[r2SCAN+rVV10] α-cristobalite SiO2(101) with 4.9 single silanols per nm², band of the Hf-O stretch of O bonded to Hf and Ti (mixed with the Hf-O stretch of OH bonded to Hf; one mode per cell) at the reacting site after the step Hf-O-H* + Ti(OMe)4 → Hf-O-Ti(OMe)3* + MeOH (earlier: HfCl4 binds at O-H and loses Cl as HCl, then H2O replaces the grafted group's Cl with OH, releasing HCl (three times)), 1.6 nm² cell (remark: the product may have lower forms): mean length of the stretching bonds = 2.075 Å, Cartesian force constant between the bond's two atoms (along the bond) = 8.1 eV/Å²